DFT results

Calculations on MoIr2 (Pnma) with r2SCAN yield a density ρ of 18.30 g/cm^3, a formation energy with respect to competing phases of -8 meV atom⁻¹, an E_coh of 6.99 eV/atom and a Fermi-level density of states of 0.39 per eV per atom.